Computed values

double perovskite barium indium tantalate / HSE06 hybrid DFT / calculated Eg^dir 5.96 eV
Y6As5S [C2/m] / anisotropic Eliashberg theory in r2SCAN / r2SCAN superconducting critical temperature from the anisotropic Eliashberg equations 0.0 K
LiTi4N4 [I4/m] / r2SCAN meta-GGA / incompressibility 187 GPa
HfTi2AlN [Cmcm] / r2SCAN meta-GGA / modulus of elasticity in shear 115 GPa / Young's modulus (Y) 276 GPa
Cr2Ta2O11 [R-3m] / r2SCAN+U / atomic volume 15 A^3/atom
SrMgCr(PO4)2 [P-1] / Boltzmann equation in r2SCAN+U (remark: without scattering by spins) / ratio of maximum to minimum directional lattice thermal conductivity at 300 K from the Boltzmann transport equation with r2SCAN+U 1.66 / lattice thermal conductivity along the least conductive direction at 300 K (r2SCAN+U) 1.43 W/m-K / average lattice thermal conductivity at 300 K from the Boltzmann transport equation with r2SCAN+U 1.90 W/m-K
CuGa2AsS2 [I-4m2] / r2SCAN+rVV10 / magnetic moment 0.0 μ_B/atom
aragonite-type strontium carbonate / AMSET without the carriers' screening of phonons (r2SCAN's bands fitted to HSE06's, with spin-orbit coupling) / AMSET electron drift mobility at T = 600 K 2 cm²/Vs / maximum n-type power factor at 600 K (AMSET) 1.1 μW/(cm K²) / AMSET thermopower at n = 10¹⁹ cm⁻³ and T = 600 K -361 uV/K / peak dimensionless figure of merit for electron carriers at 600 K with an assumed phonon thermal conductivity κph 0.06 / μe (AMSET, 600 K, second-best axis) 2 cm²/Vs / polar optical phonon scattering rate of electrons in the pure crystal at 600 K 762.4 per ps